First-principles data

trigonal PbAg2Se2 (space group P-3m1, No. 164)
functional: PET-OMAD-S (machine-learned potential)
bulk modulus: 58 GPa

ScAlN2 (space group P-4m2), at 3 GPa
functional: PBEsol
remark: without LO-TO splitting
highest zone-center phonon frequency: 667 cm⁻¹

trigonal CaMn2Bi2 (space group P-3m1, No. 164)
functional: PBEsol+DMFT
remark: not the ground state
computed band gap: 0.00 eV

InGaN2 (space group P-4m2), at 15 GPa
functional: PBEsol+D3(BJ)
volume: 12.4 Å³ per atom

rhombohedral BaTiO3 (space group R3m, No. 160)
functional: HSE06+BSE
binding energy of the lowest direct exciton: 0.448 eV
energy of the lowest bright exciton: 3.733 eV
refractive index at 589 nm with excitons: 2.441
measured: BaTiO3 (perovskite, P4mm): refractive index = 2.4

orthorhombic Pb2ZnSSe2 (space group Imm2, No. 44)
functional: PET-MAD-S 1.6 (machine-learned potential)
volume: 24.8 Å³ per atom

rhombohedral CsK2Ag3Sb2 (space group R-3m, No. 166)
functional: r²SCAN+D3(BJ)-ATM
mean electron effective mass: 0.28 electron masses

rhombohedral Hf2BTe (space group R-3m, No. 166)
functional: PET-OMat-S (machine-learned potential)
formation energy: -0.72 eV per atom

tetragonal LaPtAs (space group I41md, No. 109), -1.5% biaxial strain in the (110) plane
functional: r2SCAN
density of states within about 0.2 eV of the Fermi level: 0.413 states/eV per atom
energy relative to the unstrained cell: 6.117 meV/atom
mean in-plane stress, positive in tension: -2.934 GPa

trigonal YTlGeI6 (space group P312, No. 149)
functional: r²SCAN+SOC
mean electron effective mass: 1.01 electron masses

tetragonal FeCo2AlC (space group P4/mmm, No. 123), -1% biaxial strain in the (100) plane
functional: LDA
net magnetic moment: 0.07 μB per atom

tetragonal TiZnGa2 (space group P4/mmm, No. 123)
functional: PBEsol+DMFT
largest lasting moment of a d shell in the paramagnet: 0.108 μB
largest instantaneous moment of a d shell: 1.661 μB
mass enhancement of the quasiparticles: 1.128

monoclinic CuCdAlSe3 (space group Cm, No. 8)
functional: PET-MAD-S 1.6 (machine-learned potential)
bulk modulus: 59 GPa

tetragonal Ni2CuZn5 (space group I4/mmm, No. 139)
functional: LDA
formation energy: -0.18 eV per atom

tetragonal Nb3IrPt2 (space group P4/mmm, No. 123)
functional: r2SCAN
resistivity from phonons at 300 K (in the basal plane): 14.32 μΩ cm
resistivity from phonons at 300 K (along c): 23.09 μΩ cm
electron-phonon coupling constant λ: 0.581
electrons' mean free path at 300 K: 6.864 nm

orthorhombic Au2B (space group Pnnm, No. 58), on the lattice of Pt2B
functional: PBEsol
lowest optical phonon at the zone centre (negative if imaginary): -44.67 cm⁻¹

tetragonal VIr2Zn (space group P4/mmm, No. 123), +1% biaxial strain in the (001) plane
functional: OFR2
density of states within about 0.2 eV of the Fermi level: 0.754 states/eV per atom
mean Fermi velocity: 4.803 10⁵ m/s
energy relative to the unstrained cell: 2.621 meV/atom
mean in-plane stress, positive in tension: 2.804 GPa

CuGeAsSe (space group R3m)
functional: PBEsol
density of states within about 0.2 eV of the Fermi level: 0.165 states/eV per atom
mean Fermi velocity: 4.400 10⁵ m/s
shear modulus (Hill average): 28.12 GPa
Young's modulus (Hill average): 74.66 GPa
elastic constant C11: 109.5 GPa
elastic constant C12: 61.47 GPa

SrCaSi4 (space group I-4m2)
functional: r2SCAN
volume: 21.6 Å³ per atom

orthorhombic InGa3SbAs3 (space group Amm2, No. 38)
functional: r2SCAN
computed smallest direct gap: 0.286 eV

monoclinic Hf2SnS4TeSe (space group Cm, No. 8)
functional: vdW-DF-C09
remark: doubtful: it includes the strain energy of another functional's geometry
formation energy: -1.19 eV per atom

rhombohedral Nb5W2 (space group R-3m, No. 166)
functional: PET-OMAD-S (machine-learned potential)
volume: 17.0 Å³ per atom

rhombohedral SrNiCuGa (space group R3m, No. 160)
functional: PET-OMat-S (machine-learned potential)
volume: 20.4 Å³ per atom

orthorhombic HgZnS2 (space group Pna21, No. 33), +1% biaxial strain in the (001) plane
functional: PET-MAD-S 1.6 (machine-learned potential)
lowest optical phonon at the zone centre (negative if imaginary): 27.26 cm⁻¹

orthorhombic IrGaS (space group Pmn21, No. 31)
functional: GAM
hole mass (harmonic mean over directions): 1.169 m_e
shear modulus (Hill average): 61.98 GPa
Young's modulus (Hill average): 148.2 GPa
Poisson's ratio (Hill average): 0.196
longitudinal speed of sound in a polycrystal: 4.171 km/s

monoclinic SnSi5 (space group P2/m, No. 10)
functional: PBEsol
shear modulus (Hill average): 47.65 GPa
Young's modulus (Hill average): 119.5 GPa
Poisson's ratio (Hill average): 0.254
Vickers hardness (empirical estimate): 7.196 GPa
longitudinal speed of sound in a polycrystal: 6.659 km/s
transverse speed of sound in a polycrystal: 3.825 km/s

hexagonal MgSi5 (space group P-6m2, No. 187)
functional: PBEsol
density of states within about 0.2 eV of the Fermi level: 0.400 states/eV per atom
Drude plasma energy (mean over directions): 12.28 eV
Drude plasma energy (in the basal plane): 13.14 eV
Drude plasma energy (along c): 10.35 eV
resistivity times mean free path, ρλ (mean over directions): 4.906 10⁻¹⁶ Ω m²
resistivity times mean free path, ρλ (in the basal plane): 4.427 10⁻¹⁶ Ω m²

δ-Pd2Al3, at 1.5 GPa
functional: optB88-vdW
remark: without LO-TO splitting
highest zone-center phonon frequency: 326 cm⁻¹

trigonal Mg2ZnPb3Se3Te3 (space group P31m, No. 157)
functional: HSE06
computed smallest direct gap: 1.546 eV

orthorhombic PbGe3Si (space group Imm2, No. 44), -3% uniaxial strain along [010]
functional: PET-MAD-S 1.6 (machine-learned potential)
remark: without LO-TO splitting
highest zone-center phonon frequency: 428 cm⁻¹

tetragonal CaY2SnC (space group P4/mmm, No. 123)
functional: PBEsol
density of states within about 0.2 eV of the Fermi level: 0.130 states/eV per atom
shear modulus (Hill average): 63.23 GPa
Young's modulus (Hill average): 148.3 GPa
elastic constant C11: 179.6 GPa
elastic constant C12: 33.62 GPa
elastic constant C13: 25.65 GPa

trigonal TiPb2O6 (space group P-31m, No. 162)
functional: PBEsol
bulk modulus: 168 GPa